W$_2$MoReS$_8$ [Pmm2] (ε = +1.5% along [100], all other strain components zero) was studied in PBE+D3(BJ), where its average nearest-neighbor distance equals 2.396 Å, its distance from rhenium to the closest atom in its first coordination shell equals 2.365 Å and its first-shell Re bond distance (max.) equals 2.407 Å.
A nanosheet of WHfSTe$_3$ (at the lattice parameters of WMoSTe$_3$) was studied in DFT-PBEsol, where its average nearest-neighbor distance equals 2.584 Å, its z$_{max}$ − z$_{min}$ of the atomic positions equals 3.963 Å and its mean distance between the hafnium site and the 6 closest atoms equals 2.723 Å.
Within DFT-PBEsol, a sheet of W2MoSe6 (on the lattice of W2MoS6) is found to have an average nearest-neighbor distance of 2.501 Å, a z$_{max}$ − z$_{min}$ of the atomic positions of 3.452 Å and a mean distance between the selenium site and the 3 closest atoms of 2.502 Å.
Within DFT-PBEsol, TaW3C2N2 [Pmm2] (+2% biaxial strain in the (001) plane, other dimensions held) is found to have an average nearest-neighbor distance of 2.204 Å, a distance from nitrogen to the closest atom in its first coordination shell of 2.196 Å and a first-shell N bond distance (max.) of 2.246 Å.
Within DFT-PBE, SnGeSiN4 [Pm] (+1.8% shear strain between [010] and [001]) is found to have an average nearest-neighbor distance of 1.817 Å, a distance from silicon to the closest atom in its first coordination shell of 1.716 Å and a first-shell Si bond distance (max.) of 1.825 Å.
Within DFT-PBE, tetragonal BaTiO3 [P4mm] (+2.4% biaxial strain in the (110) plane, other dimensions held) is found to have an average nearest-neighbor distance of 2.093 Å, a distance from barium to the closest atom in its first coordination shell of 2.820 Å and a first-shell Ba bond distance (max.) of 3.084 Å.
Within DFT-r2SCAN, a sheet of W3MoS7Te (-2.4% biaxial strain in its plane) is found to have an average nearest-neighbor distance of 2.415 Å, a z$_{max}$ − z$_{min}$ of the atomic positions of 3.681 Å, a distance from molybdenum to the closest atom in its first coordination shell of 2.385 Å and a first-shell Mo bond distance (max.) of 2.403 Å.
Within DFT-PBEsol, tungsten dioxide [P4$_2$/mnm] (at the lattice parameters of SnO$_2$) is found to have an average nearest-neighbor distance of 2.007 Å and a mean distance between the tungsten site and the 6 closest atoms of 2.070 Å.
Within DFT-PBE, AgCu$_2$In [Cmmm] (at the lattice parameters of AgCu$_2$Al) is found to have an average nearest-neighbor distance of 2.652 Å and a mean distance between the indium site and the 12 closest atoms of 2.745 Å.
Within DFT-r2SCAN, rock-salt lithium chloride (under biaxial strain of +2% in the (001) plane, other dimensions fixed) (remark: doubtful) is found to have an average nearest-neighbor distance of 2.541 Å, a distance from lithium to the closest atom in its first coordination shell of 2.541 Å and a first-shell Li bond distance (max.) of 2.591 Å.
Within DFT-PBE, Sn2CGe [P3m1] (+2% uniaxial strain along [0001], other dimensions held) is found to have an average nearest-neighbor distance of 2.365 Å, a distance from germanium to the closest atom in its first coordination shell of 2.589 Å and a first-shell Ge bond distance (max.) of 2.737 Å.
Within DFT-PBEsol, Ni$_6$CuAl [P4/mmm] (shear strain of +3.6% between the [001] and [110] directions) is found to have an average nearest-neighbor distance of 2.441 Å, a distance from copper to the closest atom in its first coordination shell of 2.437 Å and a first-shell Cu bond distance (max.) of 2.500 Å.